Calculated properties

## rhombohedral ordered Hf0.5Zr1.5C (R-3m)
r2SCAN results
calculated bandgap: 0.00 eV

## rhombohedral Na3FeSc2Ir2O9 (R3m)
HSE06 results
calculated direct band gap: 1.65 eV

## tetragonal Cr5CoGa3 (I4mm)
r2SCAN results
mass per unit volume: 7.36 g/cm^3
E_coh: 3.48 eV atom⁻¹
N(EF): 0.352 per eV per atom

## Ti4Mn4N (R-3m)
r2SCAN results
rigidity modulus: 90 GPa
elastic modulus: 208 GPa

## Lu3ZnN (Pm-3m)
r2SCAN results
magnetic moment per atom: 0.00 μB/atom

## orthorhombic Mg2CrO3(OH)2 (Pbcm)
r²SCAN+rVV10 results
volume per atom: 9.1 Å³ per atom

## tetragonal HgSnAs2 (I-42d)
r2SCAN results
mass per unit volume: 6.83 g/cm^3
E_compound − E_competing phases: -7 meV atom⁻¹
E_coh: 2.41 eV atom⁻¹
N(EF): 0.01 per eV per atom

## rhombohedral Ga2C (R-3m)
r2SCAN results
magnetic moment per atom: 0.00 μB/atom

## monoclinic Ge2MoO6 (C2/c)
r²SCAN+U results
bulk modulus: 81 GPa

## orthorhombic TiP3N6 (Pnnm)
r²SCAN+rVV10 results
calculated bandgap: 0.62 eV

## orthorhombic Y2CuFeO5 (Pmn21), start: r²SCAN
DFT (r²SCAN) results
energy gap Eg of the r²SCAN calculation used as input to G₀W₀: 0.98 eV

## orthorhombic BaMnSc2S5 (Cmcm)
r2SCAN results
max. atomic moment: 4.26 Bohr magnetons
magnetic polarization J: 0.00 T
energy by which FM order is favored over the best competing order: -7 meV per magnetic atom

## monoclinic CaYMnZrO6 (Cc)
r2SCAN results
formation energy per atom: -3.27 eV atom⁻¹

## orthorhombic CoPd5SiB (Pmc21), double counting: fixed, bands: r2scan, kelvin: 600
r²SCAN+DMFT at 600 K with a fixed double counting, paramagnetic results
paramagnetic DMFT band gap: 0.0 eV
largest long-lived local moment of the paramagnet along a single axis from dynamical mean-field theory: 1.23 Bohr magnetons
largest single-axis instantaneous local moment from dynamical mean-field theory: 1.70 Bohr magnetons

## BiAuO(SO4) (P-1)
r²SCAN+rVV10 results
mass per unit volume: 6.82 g/cm^3
E_compound − E_competing phases: 151 meV atom⁻¹
E_coh: 4.08 eV atom⁻¹

## orthorhombic Ag2HfSiO5 (Pna21)
r2SCAN results
volume per atom: 13.3 Å³ per atom

## orthorhombic MgCo2O3 (Cmmm)
HSE06 results
formation energy per atom: -1.91 eV atom⁻¹

## tetragonal AgThNTe (P4/nmm)
r2SCAN results
bulk modulus: 76 GPa

## monoclinic SrBi2NiSe5 (P21/m)
r2SCAN results
mass per unit volume: 6.25 g/cm^3
E_compound − E_competing phases: 51 meV atom⁻¹
E_coh: 3.42 eV atom⁻¹
N(EF): 0.15 per eV per atom

## orthorhombic BaB2C4 (Cmcm)
r²SCAN+rVV10 results
mass per unit volume: 3.68 g/cm^3
E_coh: 6.81 eV atom⁻¹
N(EF): 0.039 per eV per atom

## ScTi2O5 (Cc)
r²SCAN+U results
formation energy per atom: -3.45 eV atom⁻¹

## BaSrFeWO6 (Cm)
r²SCAN+U results
formation energy per atom: -2.67 eV atom⁻¹

## orthorhombic Cs2NiFeO4 (P2221)
r²SCAN+U results
calculated direct band gap: 1.93 eV
bandgap calculated with spin–orbit coupling (SOC): 1.91 eV

## monoclinic RuO(NO3)2 (P21/c)
r²SCAN+rVV10 results
volume per atom: 11.8 Å³ per atom